[DFT (r2SCAN)] Mg₃Hf₄Zr₂ in No. 2: calculated band-gap energy = 0.00 eV
[HSE12] HfNbBN in No. 160: calculated band-gap energy = 0.00 eV
[hybrid DFT (HSE06)] Ti2Al3Ag3 in Pm: calculated band-gap energy = 0.00 eV
[DFT (PBEsol)] Ge₂Si in No. 44, ε_[001] = -1.5%, uniaxial: calculated band-gap energy = 0.23 eV
[rVV10] TiSi₃O₈ in No. 65: calculated band-gap energy = 1.66 eV
[rVV10] MgPb₂I₆ in No. 12, ε_[010] = -3%, uniaxial: calculated band-gap energy = 2.23 eV
[HISS] Sr₂N₂H in No. 15: calculated band-gap energy = 0.00 eV
[evGW@r2SCAN] InAl3PAs3 in Pmm2, at 8 GPa: calculated band-gap energy = 1.99 eV